DFT results

Formula; System; Method; Remark; ⁶¹Ni isotropic hyperfine coupling constant a_iso [MHz]
Si-I; Ni at a substitutional site (Ni_Si), charge -1, spin 1/2, about Cs symmetry, nucleus: Ni with 4 Si at 2.23 to 2.27 Å, part of the defect and with the most spin; DD-PBE0 on HSE06 geometries; "transition-metal guests' couplings missed their lab check; not the lowest state that a search found; the ground state is unsure; much of the isotropic part may be the PAW potential's error; the orbital term is left out, and may be large"; 15.4
monoclinic Ga2O3; substitutional Ni impurity at the Ga site (Ni_Ga), charge -1, spin 1, on the Ga site with 6 O at a mean 2.00 Å, about Cs symmetry, nucleus: Ni with 6 O at 2.01 to 2.14 Å, part of the defect and with the most spin; DD-PBE0 on HSE06 geometries; "transition-metal guests' couplings missed their lab check; much of the isotropic part may be the PAW potential's error; the orbital term is left out, and may be large"; 74.0
bixbyite In2O3; substitutional Ni impurity at the In site (Ni_In), charge 0, spin 1/2, on the In site with 6 O at a mean 2.18 Å, about Ci symmetry, nucleus: Ni with 6 O at 1.96 to 2.18 Å, part of the defect and with the most spin; hybrid DFT (HSE06); "transition-metal guests' couplings missed their lab check; much of the isotropic part may be the PAW potential's error; the orbital term is left out, and may be large"; 38.6